Computed values

* Pt4Te7 in P3m1: r²SCAN+rVV10 density 9.37 g/cm³, cohesive energy 4.12 eV/atom, states at Fermi level 0.397 per eV per atom
* Na12V4O15(O2) in P1: r²SCAN density 2.61 g/cm³, energy above competing phases 30 meV/atom, cohesive energy 4.66 eV/atom